First-principles data

O7ScSi2Y in C2 (fixed ScInSi2O7 cell) was studied in LDA, where its computed smallest direct gap equals 4.870 eV. Within PBE, AlInO3 in I4/mcm is found to have a lowest Γ-point phonon frequency excluding acoustic modes (imaginary reported as negative) of -262.0 cm^-1.